First-principles data

hydrogen interstitial defect in amorphous In-Hf-Zn oxide of metal composition In:Hf:Zn = 3:1:2, mean over 3 sites with 1 In + 1 Zn around the site, Fermi level at the conduction band minimum, against ½H2 / HSE (remark: a learned potential made the glass; not checked against measurements) / formation energy (charge -1, counting only the hydride at -1) 0.60 eV
N migration toward the surface in the Mo/Si-terminated tetragonal MoSi<sub>2</sub>(110) slab, adsorbed nitrogen at 9.3 atoms per nm² (5 per cell), only the most loosely bound atom below the surface, moving from its most favorable site between 2.15 and 4.3 Å deep to the most favorable one at most 2.15 Å deep / r2SCAN+rVV10 on rescaled rev-vdW-DF2 geometries (remark: not checked against measurements; the layer reconstructs the surface, and other reconstructions may be lower) / overall barrier (without zero-point energy) 0.82 eV
the gas-phase abstraction Rh(C2H4)2(acac) + O → Rh(CH3C(O)CHC(CH2)O)(C2H4)2 + OH, acac: acetylacetonate / transition-state theory with Eckart tunneling on ωB97M-V//ωB97X-D3(BJ) (remark: not checked against measurements) / log10 of the rate constant in cm³ molecule⁻¹ s⁻¹ (100 °C, high-pressure limit) -14.1 / log10 of the rate constant in cm³ molecule⁻¹ s⁻¹ (200 °C, high-pressure limit) -13.7 / log10 of the rate constant in cm³ molecule⁻¹ s⁻¹ (300 °C, high-pressure limit) -13.3 / log10 of the rate constant in cm³ molecule⁻¹ s⁻¹ (400 °C, high-pressure limit) -13.0
ordered In<sub>0.125</sub>Al<sub>0.875</sub>N (space group Cm), substitutional palladium on the aluminum site (Pd<sub>Al</sub>), atomically ordered alloy, substitution at the 2a Wyckoff site, 4 neighbouring N atoms, average site–N distance 1.91 Å / HSE (remark: less sure for a partly filled d or f shell; the host's gap may be too narrow) / transition level above valence band (+1/0) 0.89 eV / transition level below conduction band (+1/0) 3.65 eV / transition level above valence band (0/-1) 2.12 eV / transition level below conduction band (0/-1) 2.42 eV / transition level above valence band (-1/-2) 3.14 eV / transition level below conduction band (-1/-2) 1.40 eV
Ga-Zn-O in the amorphous phase (Ga:Zn at. ratio 5:1), Zn atom (with a share of the trapped electrons; neighbours O at 2.05, 2.08 and 2.13 Å; nearest metal Ga at 2.60 Å; 1.84 Å from the defect) at an O vacancy (charge 0; the missing O was bonded to 2 Ga and 1 Zn; nearest metals Ga at 1.3 Å, Zn at 1.8 Å, Ga at 2.4 Å, Ga at 2.9 Å and Zn at 3.5 Å) / r²SCAN (remark: such values missed their lab check; a learned potential made the glass) / quadrupole coupling C_Q of ⁶⁷Zn 17.5 MHz / field-gradient asymmetry η 0.42
O migration at Ru(10-10) (toward the bulk), O_ads → O_sub for the weakest-bound of 3 adatoms per cell (4.3 atoms nm⁻²), minimum-energy sites, subsurface site taken within the first 2.15 Å, coadsorbates staying on the surface / RPBE on rescaled rev-vdW-DF2 geometries (remark: not checked against measurements; the saddle leads to a state with another adatom moved) / overall barrier (without zero-point energy) 3.39 eV
the reaction ZrHCp2Cl* → ZrCp2Cl* + H* on Al-terminated D023-ZrAl3(110) / harmonic transition-state theory on r2SCAN+rVV10//rev-vdW-DF2 (remark: the same calculation in rev-vdW-DF2 missed its lab check on barriers; an earlier saddle may be higher) / log10 of the forward rate constant in s⁻¹ (200 °C) 5.3 / log10 of the forward rate constant in s⁻¹ (300 °C) 6.5 / log10 of the forward rate constant in s⁻¹ (400 °C) 7.4 / log10 of the backward rate constant in s⁻¹ (300 °C, per site at unit coverages) 8.0
polar orthorhombic (Pca21) Hf0.5Zr0.5O2 with Ba on 3.12% of the cation sites and compensating vacancies on 1.56% of the O sites, (001) film at 0% biaxial strain, one quasi-random Zr16Hf15BaO63 cell, uniform polarization reversal with oxygen crossing the cation planes, through Pbcm / r²SCAN (remark: not checked against measurements) / switching barrier 156.8 meV per formula unit / energy of the reversed state relative to the start, with the dopants left in place 0.8 meV per formula unit / spontaneous polarization (half the charge switched along c) 65.4 μC/cm²
rhombohedral BaTiO<sub>3</sub>, palladium interstitial (Pd<sub>i</sub>) / r2SCAN with HSE06 band edges (remark: a lower state may be missing; a charge may not be stable) / zero phonon line (hole capture at charge +1) 3.02 eV / relaxation energy (hole capture at charge +1) 1.20 eV / mean phonon energy (hole capture at charge +1) 61 meV / lower bound on the Huang Rhys factor (hole capture at charge +1) 19.5 / classical barrier to nonradiative capture (hole capture at charge +1) 0.70 eV / emission width at 300 K (hole capture at charge +1) 0.70 eV
hydroxylated (101) face of α-cristobalite SiO<sub>2</sub> with 4.9 OH nm⁻² present as single silanols, band of the O-C stretch of CH3 bonded to O (mixed with the Hf-O stretch of O bonded to C and Hf; the highest in wavenumber of 3 such; one mode per cell) at the reacting site before the step O-Hf(OMe)3* → O-HfH(OMe)2* + H2C=O (earlier: Hf(OMe)4 monomer binds at O-H and loses OMe as MeOH), 1.6 nm² supercell / GGA-PBEsol (remark: such values missed their lab check in r2SCAN+rVV10) / harmonic wavenumber 1210 cm-1
bond scission of adsorbed CH<sub>3</sub>O that gives HCHO* and H* on iridium (100) / harmonic transition-state theory on r2SCAN+rVV10//rev-vdW-DF2 (remark: the same calculation in rev-vdW-DF2 missed its lab check on barriers) / log10 of the forward rate constant in s⁻¹ (200 °C) 7.9 / log10 of the forward rate constant in s⁻¹ (300 °C) 8.8 / log10 of the forward rate constant in s⁻¹ (400 °C) 9.4 / log10 of the backward rate constant in s⁻¹ (300 °C, per site at unit coverages) 2.8
the aqueous cleavage of the Si-O bond of SiF3-OAl(OH)2(H2O) (a cluster model of a silicate of Al) by HF2⁻, 3 further explicit waters, etchant at 1 mol/L, an alternative to the lowest path found, associative path / ωB97M-V/SMD//B3LYP-D4 (remark: this method missed its lab check; the metal has fewer neighbors than in many solids, so may react far more easily than its film; the metal may hold too few waters; forms with a further bridge, which can be much lower, were left out) / Gibbs energy barrier at 25 °C (largest rise from the reactants or any minimum reached first) 56.6 kJ/mol
W (space group Im-3m), ordered alloy with Os on 1 of 16 W sites, neutral W<sub>15</sub>Os supercell, space group Pm-3m, uniaxial tension along [100], transverse stresses relaxed / r²SCAN / transverse strain (along [010], at 1% tensile strain) -0.3 % / transverse strain (along [010], at 2.5% tensile strain) -0.7 % / transverse strain (along [010], at 5% tensile strain) -1.4 % / transverse strain (along [010], at 7.5% tensile strain) -2.1 % / transverse strain (along [010], at 10% tensile strain) -2.9 % / transverse strain (along [010], at 12.5% tensile strain) -3.7 %
In-Zn-O in the amorphous phase (In:Zn at. ratio 1:5), O atom (neighbours Zn at 1.97 Å (which has 4 O), Zn at 1.99 Å (4 O), Zn at 2.01 Å (4 O), Zn at 2.03 Å (4 O)), quenched sample no. 3, free of defects, convolved with a 1 eV broadening function, energies calibrated on the observed peak of ZnO / LAK with a full core hole on r2SCAN geometries (remark: such values missed their lab check; a learned potential made the glass) / onset of the O K-edge absorption (where the cross-section reaches 0.25 Mb) 532.10 eV / centroid of the O K-edge absorption (over 528 to 548 eV) 538.46 eV / peak energy of the O K-edge absorption (1st of 2 peaks) 534.5 eV / peak energy of the O K-edge absorption (2nd of 2 peaks) 537.8 eV
interstitial Bi in amorphous Pd<sub>80</sub>Si<sub>20</sub>, initially placed in the largest voids and relaxed, averaged over sites / r²SCAN (remark: a learned potential made the glass) / Bader charge of Bi (at the easiest hop's saddle) 0.63 e / Bader volume of Bi (at the easiest hop's saddle) 19.8 Å³ / magnetic moment of Bi (at the easiest hop's saddle) 0 μB / distance from Bi to its nearest atom (at the easiest hop's saddle) 2.65 Å
BH<sub>3</sub>* dissociation into BH<sub>2</sub>* + H* on the Rh(111) surface at an acac coverage of 1.9 nm⁻², 1.57 nm² cell, acac: acetylacetonate / harmonic transition-state theory on rev-vdW-DF2 (remark: this method missed its lab check on clean surfaces' barriers; any barrier to entering the layer is left out) / log10 of the reaction probability per collision from the gas (300 °C, if the layer doesn't block it) 0.0
SiO<sub>2</sub>/4H-SiC(11-20) interface, Si on C's site (charge +1; spin moment 1 μB; 6.9 Å into the 4H-SiC from the interface; nearest its centre are Si at 0.0 Å, Si at 2.2 Å and Si at 2.2 Å) in a stack / PBEsol on HSE06 geometries (remark: atoms' shifts narrowly missed their lab check; one small model of the interface) / initial-state Si 2p binding-energy shift caused by the defect (mean over 2 atoms 2.2 Å from the defect's centre, the lower in value of 2 sorts there) -0.04 eV / initial-state Si 2p binding-energy shift caused by the defect (one atom 2.2 Å from the defect's centre, the higher in value of 2 sorts there) 0.02 eV / initial-state Si 2p binding-energy shift caused by the defect (one atom 2.3 Å from the defect's centre) 0.32 eV / initial-state C 1s binding-energy shift caused by the defect (one atom 3.1 Å from the defect's centre, the 4th highest in value of 4 sorts there) 0.35 eV / initial-state C 1s binding-energy shift caused by the defect (mean over 2 atoms 3.1 Å from the defect's centre, the 3rd highest in value of 4 sorts there) 0.47 eV / initial-state C 1s binding-energy shift caused by the defect (one atom 3.1 Å from the defect's centre, the 2nd highest in value of 4 sorts there) 0.53 eV
zinc-blende BN, complex formed by substitutional carbon on the boron site and substitutional silicon on the boron site (C<sub>B</sub>–Si<sub>B</sub>), charge +1, spin 1/2, about Cs symmetry, nucleus: B with 4 N at 1.55 to 1.61 Å, 2.58 Å from the atom with the most spin, mean of 2 alike / PBEsol on HSE06 geometries (remark: this charge is never the stable one) / isotropic ¹¹B hyperfine coupling a 3.60 MHz / axial ¹¹B hyperfine coupling b (A∥ = a + 2b) 1.13 MHz / quadrupole coupling eQVzz/h of ¹¹B 0.53 MHz / net spin on the atom (in its Voronoi cell) 0.010 electrons
In-Ga-O in the amorphous phase (In:Ga at. ratio 1:1), In atom (bonded to 6 O; 2.29 Å from the defect) at an O vacancy holding one H (charge -1; as H on metal; the missing O was bonded to 1 In and 2 Ga; nearest metals Ga at 2.0 Å, Ga at 2.2 Å, In at 2.3 Å, In at 2.8 Å and In at 3.5 Å) / LAK on r2SCAN geometries (remark: such values missed their lab check, which had only other elements; a learned potential made the glass; metals trap two of the electrons, and in HSE06 such forms are almost never as stable as charge +1; includes a lasting rearrangement of the glass) / quadrupole coupling C_Q of ¹¹⁵In -223 MHz
aqueous [GaI2(H2O)4]⁺, octahedral, singlet / B3LYP-D4/C-PCM with 12 explicit outer waters / mean bond length from Ga to I 2.722 Å / mean bond length from Ga to water 2.052 Å / number of hydrogen bonds donated to the outer waters 7 / number of hydrogen bonds accepted from the outer waters 3
MoCl<sub>5</sub> on the Ti-ended clean TiN(111) slab, coverage 1.08 per nm², reacted: split into MoCl (on Ti) and 4 × Cl (on Ti), 4 Mo-Cl bonds opened / rev-vdW-DF2 (remark: the same calculation in r2SCAN+rVV10 missed its lab check; other products may be lower) / reactive adsorption energy from the gas (negative if exothermic) -12.12 eV
amorphous mixed oxide of indium, gallium and zinc in the atomic proportions 2:1:3, Zn atom (neighbours O at 1.92, 1.92 and 2.03 Å; H at 1.70 Å; nearest metal Ga at 2.96 Å; 1.7 Å from the defect) at an O vacancy holding one H (charge -1; as H on metal; the missing O was bonded to 2 In and 2 Zn; nearest metals Zn at 1.8 Å, Zn at 1.9 Å, In at 2.4 Å, In at 3.1 Å and Zn at 3.5 Å) / LAK on r2SCAN geometries (remark: such values missed their lab check; a learned potential made the glass; the structure isn't a minimum in HSE06; it may ionize in a larger cell; metals trap two of the electrons, and in HSE06 such forms are almost never as stable as charge +1) / quadrupole coupling C_Q of ⁶⁷Zn 23.2 MHz / field-gradient asymmetry η 0.61
Mo(CH<sub>2</sub>CHCHCH<sub>2</sub>)<sub>3</sub> adsorbed on Mo(110) already carrying 9.1 NH adsorbates per square nanometre, 1.75 nm² surface supercell / rev-vdW-DF2 (remark: this method missed its lab check on clean surfaces; an adsorbed state may be short-lived; the layer has a lower arrangement that the search missed; the clean surface was searched harder than the layer; it binds differently on the clean surface) / change in adsorption energy from the clean surface (positive if weaker) 5.19 eV
N(ads) on bare Au(111), atomic adsorption, at an adsorbate coverage of 0.86 per square nanometre / r2SCAN+rVV10 (remark: the real surface's reconstruction is left out) / shortest bond from adsorbate N to surface Au 2.04 Å
Si, complex formed by a substitutional platinum atom and a lithium interstitial (Pt<sub>Si</sub>–Li<sub>i</sub>), charge -1, spin 1, about Cs symmetry, nucleus: Si with 4 Si at 2.35 to 2.37 Å, 3.7 Å from the atom with the most spin, mean of 2 alike / r2SCAN on HSE06 geometries (remark: the ground state is unsure; sensitive to the k-mesh; rough, as it's sensitive to the k-mesh; the isotropic part lacks core polarization) / isotropic ²⁹Si hyperfine coupling a -20.5 MHz / axial ²⁹Si hyperfine coupling b (A∥ = a + 2b) -1.99 MHz
Al3Sc (space group Pm-3m), Hf migration by the vacancy mechanism, starting from Hf on Al's site and a vacancy of Al, whose lowest pair has Hf moved to Sc's site / r²SCAN / Bader charge of Hf (in the lowest state) 0.68 e / magnetic moment of Hf (in the lowest state) 0 μB / relaxation volume (in the lowest state) 9.0 Å³ / shortest Hf-Al distance (in the lowest state) 2.80 Å / shortest Hf-Sc distance (in the lowest state) 2.97 Å
Pt(111) (clean surface), ordered monolayer of the carboxylic acid C13H26O2 (R-COOH → RCOO* + ½ H2, R = dodecyl), areal density 5 nm⁻², 1-molecule supercell / rev-vdW-DF2 / number of gauche bonds in the tails 0 per cell / mean number of bonds to the surface 2 per molecule / mean bond length from the molecule's O to the surface's Pt 2.12 Å
the reactant complex of the gas-phase protolysis Cu(hfac)(cod) + HCl → Cu(cod)Cl + Hhfac, singlet; Hhfac: hexafluoroacetylacetone (enol), cod: 1,5-cyclooctadiene, hfac: hexafluoroacetylacetonate / ωB97X-D3(BJ) / H-O distance (bond that the reaction forms) 1.83 Å / H-O Mayer bond order (bond that the reaction forms) 0.04
O vacancy with 2 N in place of 2 O beside it near the interface of amorphous Al2O3 on β-Ga2O3(-201), 1.1 Å deep, β-Ga<sub>2</sub>O<sub>3</sub> side of interface 1 / HSE (remark: one site in one model; this method missed its lab check) / isotropic N-14 hyperfine coupling of the atom with the most spin (charge state -1) 23.4 MHz
low-density a-InGaZnO<sub>4</sub> (ρ = 4.75 g/cm³), O atom (neighbours Zn at 1.94 Å (which has 4 O), Zn at 2.13 Å (4 O), In at 2.17 Å (4 O), In at 2.17 Å (5 O); 5.19 Å from the defect) at an O vacancy (charge +1; the missing O was bonded to 1 In, 1 Ga and 2 Zn; nearest metals Ga at 2.0 Å, In at 2.1 Å, Zn at 2.7 Å, Zn at 2.8 Å and In at 3.3 Å) / HSE06 on r2SCAN geometries (remark: not checked against measurements; a learned potential made the glass; this form is never the stable one in HSE06) / isotropic ¹⁷O hyperfine coupling -73.0 MHz / principal ¹⁷O hyperfine value (smallest in size) -62.2 MHz / principal ¹⁷O hyperfine value (middle in size) -62.5 MHz / principal ¹⁷O hyperfine value (largest in size) -94.4 MHz
amorphous Ga-Zn oxide (Ga:Zn = 1:1), O atom (bonded to 3 Ga; 3.72 Å from the defect) at an O vacancy holding one H (charge +1; as H on metal; the missing O was bonded to 2 Ga and 1 Zn; nearest metals Zn at 1.9 Å, Ga at 2.0 Å, Ga at 3.1 Å, Zn at 3.3 Å and Zn at 3.5 Å) / HSE06 on r2SCAN geometries (remark: such values missed their lab check; a learned potential made the glass) / quadrupole coupling C_Q of ¹⁷O 4.78 MHz
TiSi<sub>2</sub> (space group Cmcm), substitutional gallium on the silicon site (Ga<sub>Si</sub>), most favorable crystallographically distinct site, rich conditions limited only by the pure elements or spontaneous vacancies, no other intermetallics or compounds included / optB86b-vdW on r2SCAN geometries (remark: not checked against measurements) / solution energy (Ti-rich, Ga from bulk Ga) -0.80 eV / solution energy (Si-rich, Ga from bulk Ga) 0.05 eV